DFT results

H_i close to the Ge(001)–SiO<sub>2</sub> boundary, within amorphous SiO<sub>2</sub>, 0.4 Å off interface 2, attached to 1 O in charge state q = +1, to 1 O in charge state q = -1 | TASK (remark: one site in one model; shallow levels aren't counted; includes a wider rearrangement of the stack; its rebonding leaves an atom further out short of a bond; the H stays a proton, with its electrons on the stack's own atoms; its depth differs with its charge) | stable charge with the Fermi level at the VBM of Ge: 1 e | stable charge with the Fermi level at the CBM of Ge: -1 e
V_Ge near the interface of a pseudomorphic Ge film on Si(001), 3.6 Å into the Ge from interface 1, at a site bonded to 4 Ge | HSE (remark: one site in one model; shallow levels aren't counted) | stable charge with the Fermi level at the VBM of Ge: 0.00 e | stable charge with the Fermi level at the CBM of Ge: -2 e
a Ge dangling bond (backed by two Ge and one O) with Sb in place of the Ge near the interface of HfO2 on Ge(001), 0.3 Å into the Ge from interface 2, the lower (001) face of Ge against HfO2 | TASK (remark: one site in one model; shallow levels aren't counted) | stable charge with the Fermi level at the VBM of Ge: 0.00 e | stable charge with the Fermi level at the CBM of Ge: -1 e